Within r²SCAN+D4+SOC, In2GaSbP2 (space group C2/m) (remark: doubtful: it includes the strain energy of another functional's geometry) is found to have an alloy formation enthalpy from the C2/m parent compounds In2GaSb3 and In2GaP3 of 15.94 meV atom⁻¹. In4Ga2Sb5P (space group C2) was studied in r²SCAN+D4+SOC (remark: doubtful: it includes the strain energy of another functional's geometry), where its alloy formation enthalpy from the C2/m parent compounds In2GaSb3 and In2GaP3 equals 5.589 meV atom⁻¹.